Simulation summary

crystal & system & method & remark & Ru 3d5/2 core-level shift with respect to the substrate line [eV] \\
\hline
RuAl(110) (clean surface) & surface Ru atom (bonded to 6 Al and 4 Ru, and to C and O of the adsorbate; 0.2 Å above the adsorbate-free surface's top heavy atom) beside intact adsorbed CO2, θ = 1.00 nm⁻² & RPBE ΔSCF on r2SCAN+rVV10 geometries & its lab check passed, but had no case like this & 0.41 \\